According to rSCAN, Al2AsP (P-4m2) (remark: doubtful: it includes the strain energy of another functional's geometry) has an energy of mixing from AlP and AlAs in the F-43m structure of 7.154 meV/atom.